At the DFT-r2SCAN level, Ca2YAu [P4mm] shows a bulk resistivity times mean free path along the axis where the product is largest of 25.9 ×10⁻¹⁶ Ω m² and a degree of transport spin polarisation of 8 %.

At the DFT-r2SCAN level, YSc2Al9 [P4/mmm] shows a bulk resistivity times mean free path along the axis where the product is largest of 15.2 ×10⁻¹⁶ Ω m².

At the DFT-r2SCAN level, MgNi2RhC [P4/mmm] shows a bulk resistivity times mean free path along the axis where the product is largest of 15.5 ×10⁻¹⁶ Ω m².

According to DFT-r2SCAN, Fe6Zn2Al [C2/m] has a bulk resistivity times mean free path along the axis where the product is largest of 13.6 ×10⁻¹⁶ Ω m² and a degree of transport spin polarisation of 74 %.

At the DFT-r2SCAN level, AgRhO3 [Pmma] shows a bulk resistivity times mean free path along the axis where the product is largest of 55.3 ×10⁻¹⁶ Ω m².

According to DFT-r2SCAN, NbVGaC [P-6m2] has a bulk resistivity times mean free path along the axis where the product is largest of 50.0 ×10⁻¹⁶ Ω m².

At the DFT-r2SCAN level, LaZnSn [P6_3/mmc] shows a bulk resistivity times mean free path along the axis where the product is largest of 136 ×10⁻¹⁶ Ω m².

At the r2SCAN+rVV10 level, CaLaRh [R-3m] shows a bulk resistivity times mean free path along the axis where the product is largest of 68.3 ×10⁻¹⁶ Ω m².

According to DFT-r2SCAN, SrAgGa3 [Cmcm] has a bulk resistivity times mean free path along the axis where the product is largest of 18.0 ×10⁻¹⁶ Ω m².

At the DFT-r2SCAN level, CoIr [R-3m] shows a bulk resistivity times mean free path along the axis where the product is largest of 15.1 ×10⁻¹⁶ Ω m².

At the DFT-r2SCAN level, La2Pd2Pt6P [Amm2] shows a bulk resistivity times mean free path along the axis where the product is largest of 33.8 ×10⁻¹⁶ Ω m².

According to DFT-r2SCAN, BaNi2In [Pmma] has a bulk resistivity times mean free path along the axis where the product is largest of 17.6 ×10⁻¹⁶ Ω m².

According to DFT-r2SCAN, Pd8Ga2P [C2/m] has a bulk resistivity times mean free path along the axis where the product is largest of 30.0 ×10⁻¹⁶ Ω m².

According to r2SCAN+rVV10, Y2ScZrBi4 [P2/m] has a bulk resistivity times mean free path along the axis where the product is largest of 28.6 ×10⁻¹⁶ Ω m².

At the DFT-r2SCAN level, PtZnSn [Pnma] shows a bulk resistivity times mean free path along the axis where the product is largest of 12.9 ×10⁻¹⁶ Ω m².

According to DFT-r2SCAN, Ta3W2Ru [P4/mmm] has a bulk resistivity times mean free path along the axis where the product is largest of 15.2 ×10⁻¹⁶ Ω m².

At the DFT-r2SCAN level, BaSr2Pt [Cc] shows a bulk resistivity times mean free path along the axis where the product is largest of 57.3 ×10⁻¹⁶ Ω m².

At the DFT-r2SCAN level, BaYPd8B2 [P6/mmm] shows a bulk resistivity times mean free path along the axis where the product is largest of 34.2 ×10⁻¹⁶ Ω m².

According to DFT-r2SCAN, Sr3Mg3Zn8 [Immm] has a bulk resistivity times mean free path along the axis where the product is largest of 23.3 ×10⁻¹⁶ Ω m².

At the DFT-r2SCAN level, Y2Fe5C4 [Fmmm] shows a bulk resistivity times mean free path along the axis where the product is largest of 24.1 ×10⁻¹⁶ Ω m² and a degree of transport spin polarisation of -26 %.

According to DFT-r2SCAN, Sr3Ag7Zn2 [R-3m] has a bulk resistivity times mean free path along the axis where the product is largest of 22.3 ×10⁻¹⁶ Ω m².

According to DFT-r2SCAN, Dy4Ni13C4 [Cmmm] has a bulk resistivity times mean free path along the axis where the product is largest of 29.8 ×10⁻¹⁶ Ω m².

According to DFT-r2SCAN, Mn2WSi [P4/mmm] has a bulk resistivity times mean free path along the axis where the product is largest of 25.9 ×10⁻¹⁶ Ω m².

At the DFT-r2SCAN level, PdAu14As [Amm2] shows a bulk resistivity times mean free path along the axis where the product is largest of 17.9 ×10⁻¹⁶ Ω m².

According to DFT-r2SCAN, SrCu2Zn2 [I4/mmm] has a bulk resistivity times mean free path along the axis where the product is largest of 15.9 ×10⁻¹⁶ Ω m².

According to DFT-r2SCAN, La2CoRh3As4 [P-4m2] has a bulk resistivity times mean free path along the axis where the product is largest of 55.1 ×10⁻¹⁶ Ω m².

According to DFT-r2SCAN, TaRh3Al2 [P4/mmm] has a bulk resistivity times mean free path along the axis where the product is largest of 16.5 ×10⁻¹⁶ Ω m².

At the DFT-r2SCAN level, Sc3Pd2Al4 [C2/m] shows a bulk resistivity times mean free path along the axis where the product is largest of 28.6 ×10⁻¹⁶ Ω m².

According to r2SCAN+rVV10, LaZn2Sb2 [P-3m1] has a bulk resistivity times mean free path along the axis where the product is largest of 143 ×10⁻¹⁶ Ω m².

At the DFT-r2SCAN level, VRuIr [Cmcm] shows a bulk resistivity times mean free path along the axis where the product is largest of 10.9 ×10⁻¹⁶ Ω m².

At the DFT-r2SCAN level, Y3ZnGa3Ge2 [P-62m] shows a bulk resistivity times mean free path along the axis where the product is largest of 29.9 ×10⁻¹⁶ Ω m².

At the DFT-r2SCAN level, Rh2TaGa [I4/mmm] shows a bulk resistivity times mean free path along the axis where the product is largest of 51.3 ×10⁻¹⁶ Ω m².